Calculated properties

* unpassivated germanium (100) in the p(2×2) tilted-dimer structure, Ge atom (in Cl2Ge; bonded to 2 Cl, and to Ge of the surface) of reacted GeCl4 (split into Cl2Ge (on Ge) and 2 × Cl (on Ge)), surface concentration Γ = 0.78 nm⁻²: r2SCAN ΔSCF on r2SCAN+rVV10 geometries (remark: not checked against measurements; a 3p hole stands in for the 3d one; other products may be lower; less sure, as electrons probably drifted into a level that the hole pulls down) Ge 3d5/2 binding energy shift relative to Ge bonded to 4 Cl in gas-phase GeCl4 -4.15 eV, final-state contribution to the Ge 3d5/2 core-level shift relative to Ge bonded to 4 Cl in gas-phase GeCl4 -2.31 eV